First-principles data

Task: estimate the r²SCAN result for a neutral Nb-site vacancy in cubic Mn₄NbZr in No. 216 (simulation box of 24 atoms).
Answer: average outward displacement of the defect's nearest neighbors 0.071 angstrom and max. displacement of host atoms 0.211 angstrom

Task: estimate the r²SCAN result for a neutral Cd-on-Pb antisite defect (site 1 of 3) in triclinic CdPb₃SSe₃ in No. 1 (simulation box of 32 atoms).
Answer: average outward displacement of the defect's nearest neighbors -0.177 angstrom and max. displacement of host atoms 0.432 angstrom

Task: estimate the r²SCAN result for a neutral Cd-site vacancy (site 3 of 3) in monoclinic Cd₃Pb₄S₇ in No. 8 (simulation box of 42 atoms).
Answer: average outward displacement of the defect's nearest neighbors 0.176 angstrom and max. displacement of host atoms 0.202 angstrom

Q: What does r²SCAN give for a neutral Sb-site vacancy in NaCl-type lanthanum antimonide (simulation box of 32 atoms)?
A: The average outward displacement of the defect's nearest neighbors is 0.071 angstrom and the max. displacement of host atoms is 0.071 angstrom.

Task: estimate the HSE result for a neutral K-site vacancy (6-fold site) in triclinic K₂AsHF₆ in No. 1 (simulation box of 30 atoms).
Answer: average outward displacement of the defect's nearest neighbors 0.440 angstrom and max. displacement of host atoms 1.366 angstrom

Q: What does r²SCAN give for a neutral Al-on-Ag antisite defect in rhombohedral Al₂Cu₄AgNi in No. 160 (simulation box of 32 atoms)?
A: The average outward displacement of the defect's nearest neighbors is -0.029 angstrom and the max. displacement of host atoms is 0.266 angstrom.

Q: What does r²SCAN give for a neutral Y-site vacancy (site 3 of 3) in rhombohedral ordered Y₃Sc₀.₅Al₀.₅N₄ in No. 166 (simulation box of 48 atoms)?
A: The average outward displacement of the defect's nearest neighbors is 0.163 angstrom and the max. displacement of host atoms is 0.323 angstrom.

Task: estimate the r²SCAN result for a neutral Ti-site vacancy in hexagonal IrTiGe in No. 187 (simulation box of 36 atoms).
Answer: average outward displacement of the defect's nearest neighbors -0.038 angstrom and max. displacement of host atoms 0.135 angstrom

Q: What does r²SCAN give for a neutral Ga-site vacancy (site 1 of 3) in orthorhombic ordered Ga₀.₇₅Al₀.₂₅P₀.₇₅Sb₀.₂₅ in No. 25 (simulation box of 32 atoms)?
A: The average outward displacement of the defect's nearest neighbors is -0.255 angstrom and the max. displacement of host atoms is 0.425 angstrom.

Task: estimate the r²SCAN result for a neutral Cd-site vacancy (next to 4 S) in tetragonal ordered Cd₀.₆Zn₀.₄S₀.₆Te₀.₄ in No. 119 (simulation box of 30 atoms).
Answer: average outward displacement of the defect's nearest neighbors -0.069 angstrom and max. displacement of host atoms 0.225 angstrom

Task: estimate the r²SCAN result for a neutral Se-site vacancy (6-fold site) in monoclinic Cu₃KSe₂ in No. 12 (simulation box of 36 atoms).
Answer: average outward displacement of the defect's nearest neighbors -0.207 angstrom and max. displacement of host atoms 0.861 angstrom

Task: estimate the r²SCAN result for a neutral B-site vacancy (site 2 of 2) in orthorhombic Cr₂CaB₆ in No. 71 (simulation box of 27 atoms).
Answer: average outward displacement of the defect's nearest neighbors 0.112 angstrom and max. displacement of host atoms 0.134 angstrom

Q: What does r²SCAN give for a neutral P-on-N antisite (site 1 of 3) in B5N3P2 in R3m (40-atom cell)?
A: The average outward displacement of the defect's nearest neighbors is 0.196 angstrom and the max. displacement of host atoms is 0.287 angstrom.

Task: estimate the r²SCAN result for a neutral Al-on-As antisite defect (site 7 of 7) in monoclinic ordered In₀.₃₇₅Al₀.₆₂₅P₀.₁₂₅As₀.₈₇₅ in No. 8 (simulation box of 48 atoms).
Answer: average outward displacement of the defect's nearest neighbors 0.100 angstrom and max. displacement of host atoms 0.174 angstrom

Q: What does r²SCAN give for a neutral Hg-site vacancy (site 3 of 3) in orthorhombic ordered Cd₀.₄Hg₀.₆S₀.₆Se₀.₄ in No. 44 (simulation box of 30 atoms)?
A: The average outward displacement of the defect's nearest neighbors is -0.183 angstrom and the max. displacement of host atoms is 0.250 angstrom.

Q: What does r²SCAN give for a neutral Zn-on-Cd antisite defect (site 3 of 5) in rhombohedral Zn₂Cd₅S₆Se in No. 160 (simulation box of 42 atoms)?
A: The average outward displacement of the defect's nearest neighbors is -0.167 angstrom and the max. displacement of host atoms is 0.198 angstrom.

Q: What does GGA-PBEsol give for a neutral Ru-on-Pu antisite in PuRu2 in Fd-3m (24-atom cell) (remark: doubtful)?
A: The average outward displacement of the defect's nearest neighbors is -0.077 angstrom and the max. displacement of host atoms is 0.099 angstrom.

Q: What does r²SCAN give for a neutral N-site vacancy in rhombohedral TaZr₃C₂N₂ in No. 166 (simulation box of 32 atoms)?
A: The average outward displacement of the defect's nearest neighbors is 0.042 angstrom and the max. displacement of host atoms is 0.046 angstrom.

Task: estimate the r²SCAN result for a neutral Mn-site vacancy (4-fold site) in cubic quadruple perovskite Mn₇LaO₁₂ (simulation box of 40 atoms).
Answer: average outward displacement of the defect's nearest neighbors 0.218 angstrom and max. displacement of host atoms 0.220 angstrom

Q: What does r²SCAN give for a neutral Au-site vacancy (next to 3 In and 6 Sc) in hexagonal InAuSc in No. 189 (simulation box of 27 atoms)?
A: The average outward displacement of the defect's nearest neighbors is -0.061 angstrom and the max. displacement of host atoms is 0.170 angstrom.

Q: What does r²SCAN give for a neutral Cd-site vacancy (site 2 of 2) in tetragonal SnCd₃Te₄ in No. 121 (simulation box of 32 atoms)?
A: The average outward displacement of the defect's nearest neighbors is -0.120 angstrom and the max. displacement of host atoms is 0.267 angstrom.

Q: What does r²SCAN give for a neutral C-site vacancy in hafnium indium carbide MAX phase (simulation box of 32 atoms)?
A: The average outward displacement of the defect's nearest neighbors is 0.071 angstrom and the max. displacement of host atoms is 0.073 angstrom.

Task: estimate the HSE result for a neutral S-on-Au antisite defect in monoclinic AuNaS₂O₈ in No. 14 (simulation box of 48 atoms).
Answer: average outward displacement of the defect's nearest neighbors 0.001 angstrom and max. displacement of host atoms 0.440 angstrom

Q: What does r²SCAN give for a neutral Ir-on-Sb antisite defect (4-fold site) in tetragonal Rh₄IrSr₂Sb₃ in No. 115 (simulation box of 30 atoms)?
A: The average outward displacement of the defect's nearest neighbors is 0.031 angstrom and the max. displacement of host atoms is 0.242 angstrom.

Q: What does r²SCAN give for a neutral Al-site vacancy (5-fold site) in tetragonal Al₂Rh₂Ca in No. 129 (simulation box of 30 atoms)?
A: The average outward displacement of the defect's nearest neighbors is -0.215 angstrom and the max. displacement of host atoms is 0.323 angstrom.

Q: What does r²SCAN give for a neutral Cu-on-Ca antisite defect in tetragonal CuCa₂N₂ in No. 139 (simulation box of 25 atoms)?
A: The average outward displacement of the defect's nearest neighbors is -0.214 angstrom and the max. displacement of host atoms is 0.305 angstrom.

Task: estimate the r²SCAN result for a neutral Rh-site vacancy (next to 12 Rh) in hexagonal CuRh₃ in No. 187 (simulation box of 36 atoms).
Answer: average outward displacement of the defect's nearest neighbors -0.059 angstrom and max. displacement of host atoms 0.074 angstrom

Task: estimate the r²SCAN result for a neutral Ir-site vacancy (4-fold site) in orthorhombic Ir₃Cr₂B₅ in No. 44 (simulation box of 50 atoms).
Answer: average outward displacement of the defect's nearest neighbors -0.098 angstrom and max. displacement of host atoms 0.148 angstrom

Task: estimate the r²SCAN result for a neutral S-site vacancy in triclinic ordered PbS₀.₅Te₀.₅ in No. 2 (simulation box of 32 atoms).
Answer: average outward displacement of the defect's nearest neighbors 0.045 angstrom and max. displacement of host atoms 0.277 angstrom

Task: estimate the r²SCAN result for a neutral Pd-site vacancy (site 2 of 3) in tetragonal Sn₃InPd₄Ba₂ in No. 115 (simulation box of 30 atoms).
Answer: average outward displacement of the defect's nearest neighbors -0.058 angstrom and max. displacement of host atoms 0.113 angstrom

Task: estimate the r²SCAN result for a neutral La-site vacancy in orthorhombic Pd₅PtLa₂ in No. 55 (simulation box of 32 atoms).
Answer: average outward displacement of the defect's nearest neighbors -0.123 angstrom and max. displacement of host atoms 0.173 angstrom

Task: estimate the r²SCAN result for a neutral Sc-on-Zr antisite in ScZr2Au6 in C2/m (27-atom cell).
Answer: average outward displacement of the defect's nearest neighbors -0.005 angstrom and max. displacement of host atoms 0.014 angstrom